DFT results

According to r²SCAN and r²SCAN+rVV10, trigonal CaMg2BiP (P3m1) has an ε_s of 15.5.